First-principles data

With DFT (r2SCAN), we obtain for Ta2AgAl5 [P4/mmm] (on the lattice of Ta2CuAl5) a density of states within about 0.2 eV of the Fermi level of 0.481 states/eV per atom.